Calculated properties

Compound	Space group	Method	Theoretical bandgap [eV]
Bi$_3$O$_4$F	P2/c	HSE06	3.35
Am$_2$Sn$_2$O$_7$	Fd$\bar{3}$m	HSE06	2.50
Al$_2$GeO$_5$	Pnnm	HSE06	5.70
TaP$_2$NCl$_{12}$	C2/c	HSE06	4.17
Ni$_{15}$ZnAl$_4$	P4/mmm	r2SCAN	0.00
Ag$_2$CoF$_4$	Pbca	HSE06	2.23
KAgNpS$_3$	Cmcm	HSE06	1.99
La2ScIn2	Immm	r2SCAN	0.00